| Crystal | Space group | Method | Mean distance d<sub>avg</sub> of the 12 nearest atoms from the Ir site [Å] |
|---|---|---|---|
| Co<sub>2</sub>Ag<sub>2</sub>Ir<sub>3</sub> | Cm, monoclinic | DFT (PBEsol) | 2.708 |
| CrRu<sub>2</sub>Ir<sub>6</sub> | C2/m, monoclinic | r2SCAN meta-GGA | 2.703 |
| Ir<sub>6</sub>Pt | C2/m, monoclinic | r2SCAN meta-GGA | 2.726 |
| ordered IrNiGe<sub>1.5</sub>Si<sub>0.5</sub> | Pm, monoclinic | r2SCAN meta-GGA | 2.788 |